3C-SiC [F$\bar{4}$3m, no. 216], Pd hopping between interstitial positions, 1+ charge state, unpaired electrons: 1 by r2SCAN meta-GGA → energy barrier for three-dimensional migration 1.50 eV